Simulation summary

β-In0.25Ga1.75O3/β-Al0.5In0.25Ga1.25O3 on β-In0.25Ga1.75O3(001) by a dielectric-dependent hybrid + SOC (remark: this method failed a lab check: barrier for holes) -> hole barrier from the first layer into the second -0.0855 eV
Ge/ZnS0.625Te0.375 on Ge(110) by HSE06 + SOC -> hole barrier from the first layer into the second 1.13 eV, calculated first layer's gap 0.716 eV, calculated second layer's gap 1.99 eV
KTaO3/KNb0.75Sb0.25O3, (001) orientation, at the in-plane lattice constant of SrTiO3 by a dielectric-dependent hybrid + SOC -> hole barrier from the first layer into the second 0.0790 eV, calculated first layer's gap 3.85 eV, calculated second layer's gap 3.34 eV
LaScO3/SrTiO3, (001) orientation, at the in-plane lattice constant of GdScO3 by a dielectric-dependent hybrid + SOC -> hole barrier from the first layer into the second -0.264 eV, calculated first layer's gap 6.21 eV, calculated second layer's gap 3.40 eV
AgNbO3/NaNbO3, (001) orientation, at the in-plane lattice constant of CaHfO3 by a dielectric-dependent hybrid + SOC -> hole barrier from the first layer into the second 0.655 eV, calculated first layer's gap 2.25 eV, calculated second layer's gap 3.16 eV
In0.125Al0.8125Ga0.0625N/GaN, (0001) orientation, at the in-plane lattice constant of In0.125Ga0.875N by HSE06 + SOC (remark: this method failed a lab check: barrier for holes) -> hole barrier from the first layer into the second -0.385 eV
Ca0.5Pb0.5HfO3/K0.5Na0.5TaO3, (001) orientation, at the in-plane lattice constant of Ca0.5Pb0.5HfO3 by a dielectric-dependent hybrid + SOC -> hole barrier from the first layer into the second 0.932 eV, calculated first layer's gap 4.39 eV, calculated second layer's gap 3.73 eV
GaAs/CdS, (110) orientation, at the in-plane lattice constant of In0.1875Ga0.8125As by HSE06 + SOC -> hole barrier from the first layer into the second 1.38 eV, calculated first layer's gap 1.04 eV, calculated second layer's gap 2.07 eV
β-Ga2O3/β-Al1.25In0.5Ga0.25O3, (010) orientation, at the in-plane lattice constant of β-Al1.25In0.5Ga0.25O3 by a dielectric-dependent hybrid + SOC (remark: this method failed a lab check: barrier for holes) -> hole barrier from the first layer into the second 0.146 eV
Al0.9375Ga0.0625N/GaN, (0001) orientation, at the in-plane lattice constant of GaN by HSE06 + SOC (remark: this method failed a lab check: barrier for holes) -> hole barrier from the first layer into the second -0.493 eV
β-In0.25Ga1.75O3/β-Al0.25In0.25Ga1.5O3, (−201) orientation, at the in-plane lattice constant of β-Ga2O3 by a dielectric-dependent hybrid + SOC (remark: this method failed a lab check: barrier for holes) -> hole barrier from the first layer into the second 0.0255 eV
CdSe/Al0.6875Ga0.3125Sb, (110) orientation, at the in-plane lattice constant of InAs by HSE06 + SOC -> hole barrier from the first layer into the second -1.33 eV, calculated first layer's gap 1.38 eV, calculated second layer's gap 1.27 eV